r²SCAN+rVV10 predicts that one H2O molecule in amorphous SiO₂ structure of typical density obtained via bond-switching moves (single-cell bottleneck in a ring containing 8 silicon and 8 oxygen atoms, center-to-nearest-atom distance 1.98 Å in the pristine glass, closest approach 1.60 Å between H and O, evaluated at the transition state) (remark: the glass is a bond-switching model) has a harmonic wavenumber of the guest with the glass held still (highest mode) of 3780 cm-1, a harmonic wavenumber of the guest with the glass held still (2nd highest mode) of 3650 cm-1, a harmonic wavenumber of the guest with the glass held still (3rd highest mode) of 1640 cm-1, a harmonic wavenumber of the guest with the glass held still (4th highest mode) of 600 cm-1, a harmonic wavenumber of the guest with the glass held still (5th highest mode) of 530 cm-1 and a harmonic wavenumber of the guest with the glass held still (6th highest mode) of 430 cm-1.